Calculated properties

HSE06 run on beta-gallia, pair made of the O vacancy and a Ge dopant on a Ga site finished: metastable transition level above valence band (+2/+1) = 1.53 eV, metastable transition level below conduction band (+2/+1) = 2.67 eV, metastable transition level above valence band (0/-1) = 3.72 eV, metastable transition level below conduction band (0/-1) = 0.48 eV
HSE06 run on rhombohedral lanthanum aluminum oxide, pair made of a Sr dopant on a La site and a Mg dopant on an Al site (remark: a level of Mg_Al–Sr_La may be missing) finished: metastable transition level above valence band (0/-1) = 0.62 eV, metastable transition level below conduction band (0/-1) = 4.84 eV, metastable transition level above valence band (-1/-2) = 0.49 eV, metastable transition level below conduction band (-1/-2) = 4.97 eV
HSE06 run on theta-aluminium oxide in C2/m, pair made of the O vacancy and a Si dopant on an Al site (remark: some electrons of Si_Al–v_O(-4) may be the host's own; Si_Al–v_O(-4) may not be converged) finished: metastable transition level above valence band (-3/-4) = 6.29 eV, metastable transition level below conduction band (-3/-4) = 0.29 eV
r²SCAN run on monoclinic HfO2 in P21/c, Nb on Hf's site next to interstitial O finished: metastable transition level above valence band (0/-1) = 1.03 eV